Computed values

Compound	Functional	Remark	n-type Schottky barrier height [eV]	p-type Schottky barrier height [eV]
monoclinic CoGe(001)/cubic MgAl₂O₄(100)	r2SCAN+rVV10 with HSE06 band edges	this method failed a lab check: a barrier's change between two metals on one substrate	3.59	3.68